First-principles data

Formula	System	Theory	Remark	Result
Mo adatom on C-precovered Mo(321) (7.2 C/nm²)	in-plane cell area 1.11 nm²	rev-vdW-DF2	this method missed its lab check on clean surfaces; the surface itself rearranges	formation energy with respect to Mo(s) -0.79 eV; weakening of adsorption relative to the clean surface (positive if weaker) -1.31 eV
CH₃NC(CH₃)(O)NCH₃* on Ru(101̄1)	-	rev-vdW-DF2	this method missed its lab check	E_f (vs. CH₄(g), NH₃(g), H₂O(g), H₂(g)) 2.50 eV
self-trapped holes (a peroxide at charge +2) in amorphous InGaZnO4 (cooled at 3 K/ps)	on atoms within a few Å of an O site at the top of the valence band, originally bonded to Ga at 1.86 Å, Zn at 2.01 Å, Ga at 2.08 Å, Zn at 2.16 Å, Fermi level at the conduction band minimum, against the perfect film	DD-PBE0	a learned potential made the glass; not checked against measurements, and a related check on crystals missed; a single hole may be bound too weakly; one site in one model; includes a lasting rearrangement of the glass	energy required to form the defect in charge state +1 2.30 eV